DFT results

Task: estimate the band alignment (HSE06, as a correction to r2SCAN+rVV10) result for monoclinic BeZnAsI (010) (Cc, No. 9) (against: water) (remark: a learned potential puts a cut that couldn't be used 0.08 J/m² lower).
Answer: HSE06 driving force for photocatalytic H₂ evolution at pH 7 0.90 eV, VBM offset below the O₂/H₂O redox level at pH 7 (HSE06) 0.65 eV and limiting overpotential available for splitting neutral water on the most stable crystal face at the HSE06 level 0.65 eV

Task: estimate the r2SCAN result for rhombohedral V9Mn8Fe2 (10-10) (R3, No. 146).
Answer: surface energy σ 2.4 J/m^2

Task: estimate the HSE06+D3 result for monoclinic Cd4(NO3)F7 (C2/m, No. 12).
Answer: net magnetization 0.0 μB per atom

Task: estimate the r2SCAN result for tetragonal ZnBe(CN2)2 (I-42d, No. 122).
Answer: bulk modulus 107 GPa

Task: estimate the HSE06 result for orthorhombic BiSbO3 (Pna21, No. 33).
Answer: calculated minimum direct band gap 3.42 eV

Task: estimate the HSE06 result for brownmillerite-type Ca2FeGaO5.
Answer: calculated electronic band gap 3.3 eV

Task: estimate the r2SCAN result for orthorhombic KNi34Zn23GaGe5 (Cmmm, No. 65).
Answer: ΔHf -0.2 eV/atom

Task: estimate the r2SCAN result for monoclinic SrCa2Ni3Ir3 (102) (P2, No. 3) (ISPIN = 1).
Answer: surface energy σ 1.4 J/m^2